Calculated properties

According to LAK, a neutral Pb-on-Si antisite (site 4 of 4) in PbSi4C5 in R3m (30-atom cell, from the pure elements) (remark: doubtful: it includes the strain energy of another functional's geometry) has a formation energy of 4.11 eV.
At the r²SCAN level, a neutral O interstitial in ferroelectric LiNbO3 in R3c (40-atom cell, from the pure elements) shows a formation energy of 1.78 eV.
According to revPBE, a neutral C(Si) center (site 3 of 3) in 6H-SiC (48-site supercell, μ_C at the C-rich limit) (remark: doubtful: it includes the strain energy of another functional's geometry) has a formation energy of 2.90 eV.
According to r²SCAN, a neutral Hf vacancy (site 2 of 4) in Hf8N5 in P-4m2 (26-atom cell, Hf-rich) has a formation energy of 2.74 eV.
According to PET-OMat-S (machine-learned potential), a neutral V(In) center in InN in F-43m (32-site supercell, μ_N at the N-rich limit) has a formation energy of 6.17 eV.
At the PBEsol level, a neutral Ni vacancy in Ti2MoNi in Fm-3m (32-atom cell, from the pure elements) shows a formation energy of 2.99 eV.
According to SevenNet-l3i5 (machine-learned potential), a neutral V(F) center (site 2 of 2) in 6H-MgRbF₃ (pure-element reservoirs, 30-atom supercell) has a formation energy of 5.70 eV.
According to PET-OMat-S (machine-learned potential), a neutral In(Ga) center in ordered Ga₀.₅In₀.₅Sb in P3m1 (pure-element reservoirs, 36-atom supercell) has a formation energy of -0.02 eV.
At the PBE level, a neutral V(Lu) center in LuRbO₂ in R-3m (pure-element reservoirs, 28-atom supercell) shows a formation energy of 11.63 eV.
At the optB88-vdW level, a neutral Te vacancy (site 3 of 8) in NbW3Te8 in Pm (24-atom cell, from the pure elements) (remark: doubtful: it includes the strain energy of another functional's geometry) shows a formation energy of 2.36 eV.
According to revTPSS, a neutral Ge vacancy (next to 1 Si and 8 Ta) in Ta10Ge3Si3 in Fmm2 (32-atom cell, from the pure elements) (remark: doubtful: it includes the strain energy of another functional's geometry) has a formation energy of 2.68 eV.
At the PBE level, a neutral V(Ni) center in NiRu₃ in P-6m2 (Ru-rich chemical potentials, 36 atoms per supercell, biaxial ε∥ = +1% in (0001)) shows a formation energy of 2.03 eV.
According to PBE, a neutral Ca vacancy in CaCrO4 in I41/amd (36-atom cell, from the pure elements) has a formation energy of 10.86 eV.
At the PBEsol level, a neutral Bᵢ center in Pd₆AlBBi in P-6 (pure-element reservoirs, 27-atom supercell) shows a formation energy of 0.45 eV.
At the SevenNet-0 (machine-learned potential) level, a neutral V(Hf) center (next to 4 P and 4 Si) in Hf₂Si₂PI in P4mm (pure-element reservoirs, 24-atom supercell) shows a formation energy of 4.71 eV.
According to PBE, a neutral O vacancy (site 3 of 4) in SnGeSi2O8 in C2 (24-atom cell, from the pure elements) (remark: doubtful: it includes the strain energy of another functional's geometry) has a formation energy of 3.38 eV.